First-principles data

Q: What does r²SCAN+rVV10 give for Pbam Ca2SnO4(111) on R-3m CuAlO2(01-12)?
A: The ideal work of separation (W_sep) is 1.22 J/m^2, the closest atomic contact across the interface is 1.85 Å and the interface dipole is -1.22 eV.

Task: estimate the r²SCAN+rVV10 result for a hexagonal K3As(10-10)/tetragonal CuAlS2(101) junction.
Answer: ideal work of separation (W_sep) 0.644 J/m^2, closest atomic contact across the interface 2.18 Å and interface dipole -1.26 eV